Computed values

Calculations on Y$_3$Au$_3$Ag$_3$AlGa$_2$ (space group Imm2) with HSE06 hybrid DFT yield a formation energy of -0.6 eV per atom.
Calculations on Mg$_3$Ga$_2$O$_6$ (space group R3m) with RPA@r²SCAN yield a formation energy of -2.6 eV per atom.
With MS-B86bl, we obtain for Zr2CrAu (space group Fm-3m) (on the lattice of Zr2MoAu) a net magnetization of 0.5 μB per atom.
With B1WC, we obtain for Zn$_3$BiClI$_2$ (space group Pm) a calculated smallest direct gap of 0.918 eV.
Calculations on Cs3K2AgSb2 (space group R-3m) (-3% biaxial strain in the (0001) plane) with DFT-LDA yield an E(ε) − E(0) of 11.00 meV/atom and a direction-averaged in-plane stress σ$_{ip}$ (positive for tension) of -1.623 GPa.
Calculations on RhAs$_2$ (rhodium diarsenide) (space group P2$_1$/c) with DFT (PBEsol) yield a cell volume per atom of 17 Å³ per atom.
With HSE06 hybrid DFT, we obtain for Hf2ZrC2N (space group I4mm) a near-Fermi-level density of states (DOS, window half-width ≈ 0.2 eV) of 0.163 states/eV per atom.
Calculations on LiSnNO (space group R3m) with r2SCAN meta-GGA yield a ρ$_{calc}$ of 4.900 g cm⁻³, an average nearest-neighbor distance of 2.000 Å, a length of lattice vector a of 3.355 Å, a c-axis lattice parameter of 16.23 Å and a Sn-site bond length averaged over the 4 nearest neighbours of 2.042 Å.
Calculations on CsAlSe3 (space group Cc) (+1.6% biaxial strain in the (001) plane) with r2SCAN meta-GGA (remark: doubtful: two programs disagree under PBEsol) yield a cell volume per atom of 35 Å³ per atom.
Calculations on Sc$_3$Co$_6$In$_2$Ga (space group C2/m) with HSE06 hybrid DFT yield a cell volume per atom of 14 Å³ per atom.
Calculations on Pb2Fe2OS2F2 (space group I4/mmm) (at 4 GPa) with HISS yield a maximum local spin moment of 3.488 μB.
With HISS, we obtain for In$_3$AlSb$_3$As (space group Cm) a calculated bandgap of 1.1 eV.